Calculated properties

Calculations on tetragonal PtI2 (P4_12_12) with hybrid DFT (HSE06) yield a calculated min. direct gap of 1.73 eV.

Calculations on monoclinic BP4S3Br3 (P2_1/m) with r2SCAN+D4 yield a calculated min. direct gap of 2.85 eV.

Calculations on HoO(OH) (Pmn21) with hybrid DFT (HSE06) (remark: 4f levels left out) yield a calculated min. direct gap of 6.57 eV.

Calculations on NaCoPt2O6 (R3) with DFT (r2SCAN) yield a calculated min. direct gap of 2.14 eV.